[r2SCAN] Ta3C2N (space group P3m1): calculated density = 14.64 g cm⁻³, signed distance to the hull of all other phases (positive above) = 48 meV per atom, cohesive energy (E_coh) = 8.18 eV per atom, electronic DOS g(EF) = 0.19 per eV per atom
[r2SCAN] V6RhSi (space group Pm-3): calculated density = 6.93 g cm⁻³, signed distance to the hull of all other phases (positive above) = 23 meV per atom, cohesive energy (E_coh) = 5.18 eV per atom, electronic DOS g(EF) = 1.14 per eV per atom
[PBE] C14 ZrAl2 (space group P63/mmc): calculated density = 4.53 g cm⁻³, signed distance to the hull of all other phases (positive above) = -37 meV per atom, cohesive energy (E_coh) = 4.89 eV per atom, electronic DOS g(EF) = 0.35 per eV per atom [experimental value: density = 4.561 g/cm³ (X-ray density)]
[r2SCAN] orthorhombic GdBO3 (gadolinium borate) (space group No. 62): calculated density = 6.47 g cm⁻³, signed distance to the hull of all other phases (positive above) = 36 meV per atom, cohesive energy (E_coh) = 7.02 eV per atom